Formula & Theory & Remark & ΔE$_{seg}$ (reference: most stable solute site in bulk Ir, negative = segregation favored) [eV] \\
\hline
Pt diffusion along the Σ5 (210)[001] symmetric tilt grain boundary in fcc Ir & PBEsol & the same calculation in r2SCAN missed its lab check & -0.47 \\